Compound & Space group & Functional & Volume [Å³/atom] \\
\hline
CaHfNi2Sb2 & R3m & r²SCAN & 20 \\
FeAu3Cl6 & No. 148 & r2SCAN+U+rVV10 & 23 \\
CsNaCo4As4 & No. 123 & PBEsol & 18 \\
Ta6Co16Si7 & No. 225 & r²SCAN & 12 \\